First-principles data

Crystal, Space group, Method, Magnetic moment [μB/atom]
CuGa₂PSe₂, No. 119, HSE, 0.00
AlInO₃, No. 194, r²SCAN, 0.00
CaZnGeO4, I-4, r²SCAN, 0.00
CH3Cl, Cmc21, r2SCAN+D4, 0.00